First-principles data

Formula  Case  Functional  Remark  Infrared intensity (per cell, summed over both in-plane directions) [km/mol]
α-cristobalite SiO2(101) with 4.9 single silanols per nm²  band of the bend of OH bonded to In (mixed with the torsion of OH bonded to Si; Si-O stretch of OH bonded to In and Si; 2 modes per cell) at the reacting site before the step In-O-H* + HfCl4 → In-O-HfCl3* + HCl (earlier: InMe3 binds at O-H and loses Me as CH4, then H2O replaces the grafted group's Me with OH, releasing CH4 (twice)), 1.6 nm² cell  DFT (PBEsol)  not checked against measurements; rough, from few k-points  150